Q: What does r2SCAN+rVV10//rev-vdW-DF2 give for the reaction Ru(C2H5)Cp(CO)2* → RuCp(CO)2* + C2H5* on Ru(0001) precovered with 10.1 O per nm² (1.59 nm² of surface per periodic cell) (remark: the same calculation in rev-vdW-DF2 missed its lab check on clean surfaces' barriers; any barrier to entering the layer is left out)?
A: The transition-state energy relative to the gas-phase reactant is -0.59 eV.

Q: What does RPBE//rev-vdW-DF2 give for H transfer to the surface, SiH₃OC(CH₃)(CHC(CH₃)(O))* → SiH₂OC(CH₃)(CHC(CH₃)(O))* + H*, on Mo(110) (remark: it probably has a faster way to split)?
A: The transition-state energy relative to the gas-phase reactant is -2.29 eV.